Calculations on neutral Cu at an interstitial site in AuRbC₂ (space group #123) (32-atom cell, from the pure elements) with PBEsol+D3(BJ) (remark: doubtful: it includes the strain energy of another functional's geometry) yield an E_form of 1.72 eV.
With PBEsol, we obtain for a neutral missing Se atom (site 2 of 3) in Ga₂ZnSSe₃ (space group #1) (35-atom cell, from the pure elements) an E_form of 2.46 eV.
With PET-OMAD-S (machine-learned potential), we obtain for a neutral Nb-on-Ta antisite (site 2 of 2) in Ta3Nb5P8 (space group P1) (32-atom cell, from the pure elements) an E_form of -0.13 eV.
Calculations on neutral antisite Au on the vanadium sublattice in AuPt₉V₂ (space group #123) (24-atom cell, from the pure elements) with PBEsol (remark: doubtful) yield an E_form of 2.39 eV.
With HSE06, we obtain for a neutral missing Rh atom (11-fold site) in Rh₂Ta (space group #194) (36-atom cell, Rh-rich) (remark: doubtful: it includes the strain energy of another functional's geometry) an E_form of 1.54 eV.
Calculations on a neutral Ir vacancy in K2CuIrH6 (space group P-3m1) (60-atom cell, from the pure elements) with PBEsol (remark: doubtful: the cell's symmetry or starting geometry may have kept it from a lower structure) yield an E_form of 4.87 eV.
With PBEsol, we obtain for a neutral P interstitial in KNa2P (space group Pmmn) (32-atom cell, from the pure elements) an E_form of 0.39 eV.
With HSE06, we obtain for a neutral missing Ag atom in a sheet of AgBrCl (36-atom cell, from the pure elements) (remark: doubtful: it includes the strain energy of another functional's geometry) an E_form of 1.31 eV.
With SOGGA, we obtain for a neutral H interstitial in Nb5SiAs2 (space group C2/c) (32-atom cell, from the pure elements) (remark: doubtful: it includes the strain energy of another functional's geometry) an E_form of -0.14 eV.
Calculations on neutral antisite Ru on the Mo sublattice in Al₃Ru₄Mo (space group #139) (32-atom cell, from the pure elements) with LDA (remark: doubtful: it includes the strain energy of another functional's geometry) yield an E_form of 1.53 eV.
With SevenNet-0 (machine-learned potential), we obtain for a neutral missing Se atom (next to 2 Mg and 4 Pb) in PbMgSe₂ (space group #2) (32-atom cell, from the pure elements) an E_form of 1.61 eV.
With MS-B86bl, we obtain for a neutral missing Te atom (3-fold site) in TeAs₂ (space group #164) (63-atom cell, Te-rich) (remark: doubtful: it includes the strain energy of another functional's geometry) an E_form of 1.30 eV.
Calculations on neutral antisite Hf on the Ru sublattice (next to 6 Hf, 6 Ru and 2 Ta) in Ru₆TaHf₅ (space group #71) (24-atom cell, from the pure elements) with r2SCAN+SOC (remark: doubtful: it includes the strain energy of another functional's geometry) yield an E_form of 2.63 eV.
With r2SCAN+rVV10, we obtain for a neutral V vacancy in V2MoGe6 (space group C222) (36-atom cell, from the pure elements) (remark: doubtful: it includes the strain energy of another functional's geometry) an E_form of 2.02 eV.
Calculations on a neutral missing Sb atom in a sheet of Cu₂Sb₂Se₅ (36-atom cell, from the pure elements) with r2SCAN yield an E_form of 1.11 eV.
With r2SCAN, we obtain for neutral H at an interstitial site in Al₃N₂As (space group #186) (48-atom cell, from the pure elements) an E_form of 0.44 eV.
With LDA, we obtain for a neutral O vacancy (next to 2 Si) in GeSiO4 (space group P2221) (24-atom cell, from the pure elements) (remark: doubtful: it includes the strain energy of another functional's geometry) an E_form of 5.68 eV.
Calculations on a neutral O vacancy (next to 3 Fe and 1 Zr) in Fe2ZrO5 (space group Cmcm) (48-atom cell, from the pure elements) with r2SCAN yield an E_form of 4.03 eV.
Calculations on a neutral Sb vacancy (next to 2 Y) in Ba3YSb3 (space group C2/c) (28-atom cell, from the pure elements) with HSE06 (remark: doubtful: it includes the strain energy of another functional's geometry) yield an E_form of 3.83 eV.
Calculations on a neutral Se-on-Ni antisite in a sheet of NiSe2 (36-atom cell, Se-rich) with vdW-DF3-opt1 (remark: doubtful: it includes the strain energy of another functional's geometry) yield an E_form of 0.86 eV.
With SevenNet-l3i5 (machine-learned potential), we obtain for a neutral missing Al atom (site 3 of 3) in Al₆CuTi₇ (space group #10) (28-atom cell, from the pure elements) an E_form of 2.38 eV.
Calculations on neutral antisite Zr on the Ir sublattice (4-fold site) in PtIr₃Zr₂Si₄ (space group #115) (40-atom cell, from the pure elements) with r2SCAN yield an E_form of 1.50 eV.
With SevenNet-l3i5 (machine-learned potential), we obtain for a neutral missing Fe atom in NiPtFe₂ (space group #139) (32-atom cell, from the pure elements) an E_form of 1.13 eV.
Calculations on a neutral Mg self-interstitial in Zr₃Mg (space group #59) (32-atom cell, Mg-rich) with SCAN (remark: doubtful: it includes the strain energy of another functional's geometry) yield an E_form of 3.08 eV.